First-principles data

Crystal, Symmetry, lab value, Functional, Result
MnAl3, P42/mnm, "MnAl3 (phase not stated): band gap = 0 eV (metallic, no gap)", r2SCAN, calculated band gap 0.00 eV
rhombohedral CaMgAu₄Sn₂, R3̄m, -, r2SCAN, volume 21.0 Å³/atom
tetragonal Zr₂Ru₅GeB₂, P4/mbm, -, r2SCAN, plasma frequency 3.33 eV; rms Fermi velocity 4.16 ×10⁵ m/s; resistivity times mean free path 20.2 ×10⁻¹⁶ Ω m²; lowest plasma frequency 2.23 eV; highest plasma frequency 4.83 eV; resistivity times mean free path along best axis 10.9 ×10⁻¹⁶ Ω m²
triclinic C₁₀H₆N₂O₂, P1̄, -, r²SCAN+rVV10, elastic constant (C45) -2.5 GPa; elastic constant (C46) -1.6 GPa; elastic constant (C56) -0.3 GPa
monoclinic VBr₂·2H₂O, C2/m, -, r²SCAN+U+rVV10, energy above hull 0.0 meV/atom; density 3.27 g/cm³
tetragonal NiPt₁₂Ga₃, P4/mmm, -, r2SCAN, energy of formation -0.35 eV/atom
Fr2AgAmCl6, Fm-3m, -, r²SCAN+rVV10 shifted to the HSE06 gap, refractive index at long wavelengths 1.79; electronic permittivity 3.20; refractive index at 589 nm 1.85; onset of direct absorption at 1 per μm 2.55 eV; calculated onset above band gap 0.12 eV; onset of direct absorption at 10 per μm 3.48 eV
triclinic BaBr₄, P1̄, -, r²SCAN+rVV10 shifted to the HSE06 gap, refractive index at long wavelengths 2.19; electronic permittivity 4.79; refractive index at 589 nm 2.38; birefringence at long wavelengths 1.016; birefringence at 589 nm 1.382; onset of direct absorption at 1 per μm 3.16 eV
tetragonal Zr₂MnGe₂, P4/mbm, -, r2SCAN, magnetisation 0.36 T; spin polarisation at Fermi level -42 %
triclinic Sr₄Pt₉Al₂₄, P1̄, -, r2SCAN, "electrons per atom (filled shells, Pt 5d) 9.0; band centre from the Fermi level (filled shells, Pt 5d) -4.32 eV; electrons per atom (filled shells, Al 3p) 2.2; band centre from the Fermi level (filled shells, Al 3p) -3.44 eV"
tetragonal Sc₄MgRu₃, P4/mmm, -, r2SCAN, elastic constant (C11) 188 GPa; elastic constant (C12) 99.6 GPa; elastic constant (C13) 75.5 GPa; elastic constant (C33) 172 GPa; elastic constant (C44) 43.9 GPa; elastic constant (C66) 70.2 GPa
monoclinic Sr₄P₂O, P2₁/m, -, r²SCAN+rVV10 shifted to the HSE06 gap, refractive index at long wavelengths 2.62; electronic permittivity 6.89; refractive index at 589 nm 3.11; birefringence at long wavelengths 0.223; birefringence at 589 nm 0.283; onset of direct absorption at 1 per μm 1.50 eV
monoclinic RbMgCdF₆, C2/m, -, r2SCAN, quadrupole coupling size (Mg) 12.5 MHz; highest NQR line (Mg) 3.59 MHz
C3H14AgClN6OS3, P-1, -, r²SCAN+rVV10, elastic constant (C24) -0.4 GPa; elastic constant (C25) -1.5 GPa; elastic constant (C26) -5.5 GPa; elastic constant (C34) 6.2 GPa; elastic constant (C35) 1.0 GPa; elastic constant (C36) -3.7 GPa
Na2CeCuCl8, P-1, -, r²SCAN+rVV10, distance to the next valence band of its spin 0.00 eV
tetragonal Y₃Ir₂Ga, P4/mmm, -, r2SCAN, "electrons per atom (filled shells, Y 4d) 2.1; band centre from the Fermi level (filled shells, Y 4d) -2.69 eV; electrons per atom (filled shells, Ir 5d) 8.1; band centre from the Fermi level (filled shells, Ir 5d) -2.57 eV; electrons per atom (filled shells, Ga 4s) 1.2; band centre from the Fermi level (filled shells, Ga 4s) -6.48 eV"
hexagonal CeScH₂Br₄, P6̄m2, -, r²SCAN+rVV10, energy of formation -1.57 eV/atom
monoclinic Sc₆Pt₅Ga, P2/m, -, r2SCAN, interband ε2 (0.5 eV) 69; interband ε2 (0.75 eV) 41; interband ε2 (1 eV) 28; interband ε2 (1.25 eV) 15; interband ε2 (1.5 eV) 11; interband ε2 (2 eV) 7.6
trigonal RbInUCl₆, P3̄1c, -, r²SCAN+U, energy above hull 73 meV/atom; density 3.24 g/cm³
orthorhombic CaBiTaO₅, Pbca, -, r2SCAN, field gradient Vzz (Ca) -2.12 ×10²¹ V/m²; field gradient's asymmetry (Ca) 0.37; quadrupole coupling size (Ca) 2.09 MHz; highest NQR line (Ca) 0.441 MHz; field gradient Vzz (Bi) -55.7 ×10²¹ V/m²; field gradient's asymmetry (Bi) 0.47
Ir2CuB, Cmcm, -, r2SCAN, mean Bader charge (Ir) -0.30 e; mean Bader charge (Cu) 0.29 e; mean Bader charge (B) 0.31 e
TiPtCu2Zn, P21/m, -, r2SCAN, nearest neighbours (Cu–Cu) 2.56 Å; nearest neighbours (Ti–Cu) 2.59 Å; nearest neighbours (Pt–Zn) 2.61 Å
monoclinic Ag₂HgIrF₈, P2/m, -, r2SCAN, mean spins with what they induce (Ir) 1 μB
orthorhombic Sc₆RuGa₅, Cmmm, -, r2SCAN, nearest neighbours (Sc–Ga) 2.80 Å; nearest neighbours (Sc–Ru) 2.82 Å